Simulation summary

Formula & Symmetry & System & Method & Remark & Result \\
\hline
hexagonal TbYGa$_4$ & No. 191 & neutral Y-on-Tb antisite, 24-site supercell, all Δμ = 0 relative to the elemental phases & MACE-MPA-0 (machine-learned potential) & - & E$_{form}$ -0.01 eV \\
α-Zr & P63/mmc & - & DFT (r2SCAN) & - & DOS near E$_F$ (about ±0.4 eV) 1.029 states/eV per atom \\
Th3Rh3AlGa2 & Amm2 & - & DFT (LDA) & doubtful: it includes the strain energy of another functional's geometry & enthalpy of formation -0.89 eV per atom \\
triclinic K$_3$Na$_3$B$_2$S$_6$ & No. 2 & neutral B-on-S antisite (site 1 of 3), 28-site supercell, all Δμ = 0 relative to the elemental phases & PET-OMat-S (machine-learned potential) & - & E$_{form}$ 5.36 eV \\
Ga5As2Sb3 & R3m & Ge substituting for Ga (site 4 of 5), 20% Ge & TPSS & - & DOS near E$_F$ (about ±0.4 eV) 0.266 states/eV per atom \\
(0001) rhombohedral Mg$_2$Pt$_3$O$_8$ surface & No. 166 & 4.8 Å thick film & HSE06@PBE & - & calculated smallest direct gap 3.413 eV \\
WMoSe2Te2 & Pm & - & DFT (PBEsol) & doubtful: it includes the strain energy of another functional's geometry & enthalpy of formation -0.41 eV per atom \\
(1 1 0) rock-salt PbSe surface & - & 11.0 Å thick film & r2SCAN+rVV10 & - & ionization energy 4.55 eV \\